r2SCAN run on CaAg3Al3 (space group P2_1/m) finished: states at the Fermi level = 0.31 per eV per atom
r2SCAN run on osmium digermanide (space group C2/m) finished: states at the Fermi level = 0.091 per eV per atom
r2SCAN run on SrNi5Sb2 (space group Immm) finished: states at the Fermi level = 0.88 per eV per atom
r²SCAN+rVV10 run on Pb6Se5 (space group C2/m) finished: states at the Fermi level = 0.079 per eV per atom
r2SCAN run on Cu2Cr3TiSe8 (space group R-3m) finished: states at the Fermi level = 0.31 per eV per atom
r2SCAN run on MgPd6Ag2 (space group P4_2/mnm) finished: states at the Fermi level = 0.68 per eV per atom
r2SCAN run on Ba2CuIn3 (space group Cm) finished: states at the Fermi level = 0.69 per eV per atom
r2SCAN run on Sc2ZrPd4Si4 (space group Immm) finished: states at the Fermi level = 0.59 per eV per atom
r2SCAN run on Ba2SnSbO6 (space group Fm-3m) finished: states at the Fermi level = 0.082 per eV per atom
r2SCAN run on Y4FeAu (space group C2/c) finished: states at the Fermi level = 0.74 per eV per atom
r2SCAN run on HoCuGe (space group P6_3mc) finished: states at the Fermi level = 0.13 per eV per atom
r2SCAN run on LaPd2BiSb (space group P4/nmm) finished: states at the Fermi level = 0.50 per eV per atom
r2SCAN run on YNiGe3 (space group I4mm) finished: states at the Fermi level = 0.20 per eV per atom
r²SCAN+rVV10 run on NiVTe4 (space group C2/m) finished: states at the Fermi level = 0.39 per eV per atom
r2SCAN run on BaPd4As6 (space group C2/c) finished: states at the Fermi level = 0.013 per eV per atom
r2SCAN run on Sc4MnZn3 (space group P4/mmm) finished: states at the Fermi level = 0.92 per eV per atom
r²SCAN+rVV10 run on Tl3Cu2SnBr9 (space group P-3m1) finished: states at the Fermi level = 0.22 per eV per atom
r2SCAN run on V23C6 (space group Fm-3m) finished: states at the Fermi level = 0.81 per eV per atom
r2SCAN run on Zr2Sb (space group P-62m) finished: states at the Fermi level = 1.01 per eV per atom
r2SCAN run on Ni2RuInC (space group P4/mmm) finished: states at the Fermi level = 0.47 per eV per atom
r2SCAN run on Ca2Cu2Sn3 (space group Cmcm) finished: states at the Fermi level = 0.35 per eV per atom
r2SCAN run on TaFeP2 (space group Pnma) finished: states at the Fermi level = 0.41 per eV per atom
r2SCAN run on Rh2Pt8Ag (space group C2/m) finished: states at the Fermi level = 1.26 per eV per atom
r2SCAN run on SrNiS2 (space group P4/nmm) finished: states at the Fermi level = 0.10 per eV per atom